DFT results

Q: What does rVV10 give for As2TeSeCl2 (P-1) (remark: doubtful: the cell and its end members may not have kept one structure)?
A: The energy of mixing from AsSeCl and AsTeCl in the C2/m structure is 5.296 meV/atom.